First-principles data

According to r2SCAN+rVV10, the reaction Si-O + H2S → Si-SH + H-O of one molecule with one Si-O bond in organosilicate glass (SiCOH) with one methyl group to each Si (modelled as Si22C22O33H66) (at one 1.65 Å bond picked for a low product, with the attacked Si bonded to 3 O and 1 C, and the leaving O to 2 Si at an angle of 128° to the bond) (remark: not checked against measurements; the glass is a bond-switching model) has an insertion energy of the intact molecule from the gas phase to a site beside the bond in the empty glass of -0.23 eV.
According to r2SCAN+rVV10, the reaction Si-CH3 + CH3OH → Si-OCH3 + CH4 of one molecule with one Si-CH3 bond in OSG network (SiCOH) of composition Si30C10O55H30 with a third as many CH3 groups as silicon atoms (typical bond of 1.83 Å, Si under attack with bonds to O at 1.61, 1.62, 1.64 Å and to C at 1.83 Å, leaving C bonded to 3 H and 1 Si, making 110°, 111° and 112° with the bond) (remark: not checked against measurements; the glass is a bond-switching model) has an insertion energy of the intact molecule from the gas phase to a site beside the bond in the empty glass of -0.24 eV.